Ni-site Mn at the (011) twin boundary in NiSi (MnP structure type), solute swapped for a Ni atom 2.7 Å from the plane of the boundary, one per 0.66 nm² of boundary area; r²SCAN (remark: not checked against measurements); ΔE$_{seg}$ from a substitutional site in bulk NiSi (negative = attractive) -0.08 eV